At the r²SCAN level, GaIn2B2As5 (space group Cm) shows a mean B–neighbor distance (4 nearest neighbors) of 2.195 Å and a mean In–neighbor distance (4 nearest neighbors) of 2.574 Å.
According to r²SCAN, AlGa2BSb3As (space group Pm, no. 6) has a mean B–neighbor distance (4 nearest neighbors) of 2.321 Å and a mean Ga–neighbor distance (4 nearest neighbors) of 2.603 Å.